Calculated properties

r2SCAN+rVV10 predicts that rhombohedral francium gold bromide (Fr$_{2}$AuBr) (R$\bar{3}$m) has a ΔH$_{f}$ of -1.0 eV per atom.

r2SCAN+rVV10 predicts that orthorhombic BaAgScTe$_{2}$Se (Cmcm) has a C44 of 26.2 GPa, a C55 of 25.3 GPa and a C66 of 31.6 GPa.

r2SCAN gives cubic NiGa$_{4}$ intermetallic (Im$\bar{3}$m) a modulus of elasticity in shear of 42.0 GPa, a modulus of elasticity of 109 GPa, a Poisson's coefficient ν of 0.30, a volumetric mass density of 6.64 g/cc, a bulk modulus (K) of 90.8 GPa and a universal elastic anisotropy (A$_{U}$) of 0.00.

r2SCAN shifted to the HSE06 gap predicts that CaPuO4 (R-3m) has a n$_{⊥c}$ (λ = 589 nm) of 3.02 and a refractive index at 589 nm for light polarized along c of 2.60.

r2SCAN gives tetragonal CaTiPd$_{2}$ intermetallic (P4/mmm) a spectral extent of optical hyperbolicity of 0.00 eV and an average imaginary part of the interband relative permittivity (800–2500 nm) of 34.

r2SCAN gives Ni3Pt (Pmmm) a CIELAB lightness L* of 86, a CIE a* of 0.00, a CIELAB b* of 0.00 and a C* (CIELAB color) of 1.

r2SCAN predicts that GdInO3 (Pnma) has a ΔH$_{f}$ of -2.8 eV per atom.

r2SCAN gives BaIrCuGa2 (P4/mmm) a volume per atom of 23 Å3/atom.

r2SCAN gives hexagonal lanthanum gallium germanide (La$_{10}$Ga$_{3}$Ge$_{3}$) (P$\bar{6}$2m) a magnetic polarization J of 0.017 T and a P(E$_{F}$) of 4 %.

r2SCAN gives monoclinic titanium tungsten carbide (Ti$_{5}$WC$_{6}$) (C2/m) a wavelength of the reflectance dip of 740 nm and a dip reflectivity R$_{dip}$ of 36 %.

r2SCAN+rVV10 gives triclinic C$_{12}$H$_{12}$ClNO$_{3}$ (P$\bar{1}$) a C45 of -3.2 GPa, a C46 of 1.1 GPa and a C56 of -1.2 GPa.

r2SCAN predicts that γ-barium pentafluoroaluminate has a B/G of 2.44, a speed of sound (longitudinal) of 4.52 km/s, a shear sound velocity of 2.32 km/s, an average speed of sound of 2.60 km/s, a Debye temperature (Θ$_{D}$) of 326 K and a minimum lattice thermal conductivity of 0.90 W/(m K).